Formula & Symmetry & System & Functional & Remark & E$_{form}$ [eV] \\
\hline
In3AlP3As & Cm & neutral As vacancy (site 2 of 2), 32-atom cell, from the pure elements & DFT (r2SCAN) & - & 3.38 \\
Hg2Zn3Se5 & Cm & neutral Se vacancy (site 2 of 5), 30-atom cell, from the pure elements & hybrid DFT (HSE06) & - & 1.76 \\
SrLaAs$_2$O$_8$ & I$\bar{4}$, tetragonal & neutral oxygen vacancy defect (VO) (site 2 of 2), 24-atom simulation cell, with respect to the elemental phases & DFT-PBEsol & - & -1.18 \\
Ca5As4P4 & C2/m & neutral Ca vacancy (site 2 of 3), 26-atom cell, from the pure elements & DFT-PBEsol & doubtful & 4.75 \\
La2PtZn3Ga4 & P-4m2 & neutral Zn-on-La antisite, 30-atom cell, from the pure elements & hybrid DFT (HSE06) & doubtful: it includes the strain energy of another functional's geometry & 3.75 \\
ordered Cd$_{0.875}$Zn$_{0.125}$S$_{0.625}$Se$_{0.375}$ & P3m1, trigonal & neutral sulfur on the selenium site (SSe) (site 3 of 3), 48-atom simulation cell, with respect to the elemental phases & DFT-PBEsol & - & -0.26 \\
ordered Mg$_{0.125}$Cd$_{0.75}$Zn$_{0.125}$Se & I$\bar{4}$m2, tetragonal & neutral interstitial oxygen atom ($\mathrm{O_{i}}$), 32-atom simulation cell, with respect to the elemental phases & DFT (r2SCAN) & - & -0.21 \\
Sr4HfCoO8 & Cmmm & neutral O vacancy (next to 1 Co), 28-atom cell, from the pure elements & DFT (r2SCAN) & - & 3.20 \\
Cd2Zn5S6Se & R3m & neutral Zn vacancy (site 2 of 5), 42-atom cell, from the pure elements & TM & doubtful: it includes the strain energy of another functional's geometry & 3.77 \\
ordered Sn$_{0.5}$Ge$_{0.5}$ & P$\bar{1}$, triclinic & neutral germanium vacancy defect (VGe) (site 2 of 3), germanium-rich, 24 atoms/cell & PET-OMat-S (machine-learned potential) & - & 1.40 \\
SrAu4ZnIn & I-4m2 & neutral O interstitial, 28-atom cell, from the pure elements & DFT-PBEsol & - & -1.03 \\
Mg$_2$La$_3$Al$_7$ & R$\bar{3}$m, rhombohedral & neutral lanthanum vacancy defect (VLa) (20-fold site), 48-atom simulation cell, with respect to the elemental phases & r2SCAN+SOC & doubtful: it includes the strain energy of another functional's geometry & 2.22 \\
CsSr$_2$Nb$_3$O$_{10}$ & P4/mmm, tetragonal & neutral oxygen vacancy defect (VO) (5-fold site), 32-atom simulation cell, with respect to the elemental phases & DFT (LDA) & doubtful: it includes the strain energy of another functional's geometry & 5.33 \\
ordered In$_{0.5}$Al$_{0.5}$P$_{0.75}$As$_{0.25}$ & Cmm2, orthorhombic & neutral arsenic vacancy defect (VAs), 32-atom simulation cell, with respect to the elemental phases & hybrid DFT (HSE06) & doubtful: it includes the strain energy of another functional's geometry & 3.75 \\
rhombohedral cesium lead fluoride & - & neutral fluorine vacancy defect (VF), 30-atom simulation cell, with respect to the elemental phases & DFT (r2SCAN) & - & 5.21 \\
Cu3GeTe4 & I-42m & neutral He interstitial, 32-atom cell, from the pure elements & DFT (r2SCAN) & - & 0.67 \\
MgInBi & F$\bar{4}$3m, cubic & neutral bismuth interstitial ($\mathrm{Bi_{i}}$), 24-atom simulation cell, with respect to the elemental phases & PET-OMAD-S (machine-learned potential) & doubtful & 0.68 \\
CaYPd$_6$ & P$\bar{6}$m2, hexagonal & neutral calcium on the palladium site (CaPd) (site 2 of 2), 24-atom simulation cell, with respect to the elemental phases & hybrid DFT (HSE06) & doubtful: it includes the strain energy of another functional's geometry & 0.19 \\
ScAuSi & P$\bar{6}$m2, hexagonal & neutral scandium vacancy defect (VSc) (site 2 of 2), 24-atom simulation cell, with respect to the elemental phases & SevenNet-l3i5 (machine-learned potential) & - & 2.00 \\
Rb2KAg3Sb2 & R-3m & neutral K-on-Rb antisite, 32-atom cell, from the pure elements & PET-OMat-S (machine-learned potential) & - & -0.08 \\
V6WMo & P4/mmm & neutral V vacancy (site 3 of 3), 32-atom cell, from the pure elements & TM & doubtful: it includes the strain energy of another functional's geometry & 3.13 \\
Rb$_2$NiBr$_4$Cl$_2$ & I4/mmm, tetragonal & neutral rubidium interstitial ($\mathrm{Rb_{i}}$), 36-atom simulation cell, with respect to the elemental phases & DFT (r2SCAN) & doubtful: a missing or small moment may come from starting with too little spin, or none & -2.11 \\
Hf$_4$Zr$_4$CN$_7$ & Cm, monoclinic & neutral interstitial oxygen atom ($\mathrm{O_{i}}$), 48-atom simulation cell, with respect to the elemental phases & DFT-PBEsol & - & -0.38 \\
SrAg2Al3 & P6/mmm & neutral Al vacancy, 36-atom cell, from the pure elements & DFT (r2SCAN) & - & 1.35 \\